Calculated properties

When a Zn atom (bonded to 4 O at 1.95 to 2.03 Å) in a-InGaZnO4 at a low density of 5.24 g/cm³ (defect-free, quenched sample 6) is calculated with LAK on r²SCAN geometries (remark: such values missed their lab check; a learned potential made the glass; the sign means little, as η is near 1), the quadrupole coupling C_Q of ⁶⁷Zn is -14.2 MHz.